Computed values

With r2SCAN, we obtain for VIrB<sub>3</sub> (Cmcm) an electric field gradient (EFG) V<sub>zz</sub> at vanadium nuclei of 1.60 ×10²¹ V/m², a η of the EFG at V of 0.23, a V quadrupolar coupling magnitude of 2.02 MHz and a highest zero-field quadrupole resonance frequency of the V nuclei of 0.430 MHz.

With r2SCAN, we obtain for ScMgIr<sub>2</sub>Ga<sub>2</sub> (P-3m1) an electric field gradient (EFG) V<sub>zz</sub> at scandium nuclei of -0.62 ×10²¹ V/m², a η of the EFG at Sc of 0.00, a Sc quadrupolar coupling magnitude of 3.28 MHz, a highest zero-field quadrupole resonance frequency of the Sc nuclei of 0.702 MHz, an electric field gradient (EFG) V<sub>zz</sub> at magnesium nuclei of 1.33 ×10²¹ V/m² and a η of the EFG at Mg of 0.00.

Calculations on CsRbIn<sub>2</sub>Cl<sub>4</sub> (P2/m) with r²SCAN+rVV10 yield an electric field gradient (EFG) V<sub>zz</sub> at cesium nuclei of 1.92 ×10²¹ V/m², a η of the EFG at Cs of 0.98, a Cs quadrupolar coupling magnitude of 0.159 MHz, a highest zero-field quadrupole resonance frequency of the Cs nuclei of 0.031 MHz, an electric field gradient (EFG) V<sub>zz</sub> at rubidium nuclei of -1.16 ×10²¹ V/m² and a η of the EFG at Rb of 0.71.

Calculations on Mn<sub>2</sub>NiGe<sub>2</sub> (Pmc2<sub>1</sub>) with r2SCAN yield an electric field gradient (EFG) V<sub>zz</sub> at nickel nuclei of -1.41 ×10²¹ V/m², a η of the EFG at Ni of 0.40, a Ni quadrupolar coupling magnitude of 5.52 MHz and a highest zero-field quadrupole resonance frequency of the Ni nuclei of 2.84 MHz.

Calculations on C4H6AgN3O3S (P-1, no. 2) with r²SCAN+rVV10 yield an electric field gradient (EFG) V<sub>zz</sub> at silver nuclei of -13.4 ×10²¹ V/m², a η of the EFG at Ag of 0.63, an electric field gradient (EFG) V<sub>zz</sub> at sulfur nuclei of 14.8 ×10²¹ V/m², a η of the EFG at S of 0.48, a S quadrupolar coupling magnitude of 24.8 MHz and a highest zero-field quadrupole resonance frequency of the S nuclei of 12.9 MHz.

With r2SCAN, we obtain for Mg<sub>2</sub>BiN (R-3m) an electric field gradient (EFG) V<sub>zz</sub> at magnesium nuclei of 1.78 ×10²¹ V/m², a η of the EFG at Mg of 0.00, a Mg quadrupolar coupling magnitude of 8.55 MHz, a highest zero-field quadrupole resonance frequency of the Mg nuclei of 2.56 MHz, an electric field gradient (EFG) V<sub>zz</sub> at bismuth nuclei of -113 ×10²¹ V/m² and a η of the EFG at Bi of 0.00.

With r2SCAN, we obtain for Sr<sub>2</sub>Au<sub>2</sub>Sn (Immm) an electric field gradient (EFG) V<sub>zz</sub> at strontium nuclei of 3.54 ×10²¹ V/m², a η of the EFG at Sr of 0.17, a Sr quadrupolar coupling magnitude of 26.1 MHz, a highest zero-field quadrupole resonance frequency of the Sr nuclei of 4.35 MHz, an electric field gradient (EFG) V<sub>zz</sub> at tin nuclei of -14.2 ×10²¹ V/m² and a η of the EFG at Sn of 0.17.

With r²SCAN+rVV10, we obtain for Cs<sub>3</sub>Np<sub>3</sub>SnS<sub>8</sub> (R-3m) an electric field gradient (EFG) V<sub>zz</sub> at cesium nuclei of -14.7 ×10²¹ V/m², a η of the EFG at Cs of 0.48, a Cs quadrupolar coupling magnitude of 1.22 MHz and a highest zero-field quadrupole resonance frequency of the Cs nuclei of 0.256 MHz.